First-principles data

At the HSE06 hybrid DFT level, V_Si near the 4H-SiC/SiO2 interface, SiO2 on both polar faces (6.4 Å from the SiO2/4H-SiC(000-1) interface (C face, interface 2), on the SiC side, site bonded to 4 C) (remark: one site in one model; the defect moves or rebonds away from this site) shows a net spin moment (charge state +1) of 1 μB, a shortest distance across the vacancy, C-C (charge state +1) of 1.55 Å and a largest Hirshfeld spin of one atom, on C (charge state +1) of 0.47 μB.
At the HSE06 hybrid DFT level, an O vacancy with added N near the interface of amorphous SiO2 on amorphous InGaZnO4 (0.8 Å into the amorphous InGaZnO4 from interface 1) (remark: one site in one model; the passivant doesn't stay bonded at the defect; its depth differs with its charge) shows a net spin moment (charge state +4) of 1 μB, a length of the N atom's shortest bond, to O (charge state +4) of 1.126 Å, an intrinsic atomic orbital (IAO) charge of the N atom (charge state +4) of 0.15 e and a largest Hirshfeld spin of one atom, on N (charge state +4) of 0.52 μB.